Computed values

crystal	symmetry	case	method	calculated band gap [eV]
rock-salt MgS	Fm-3m	+5.4% shear strain between [001] and [110]	B3LYP	3.90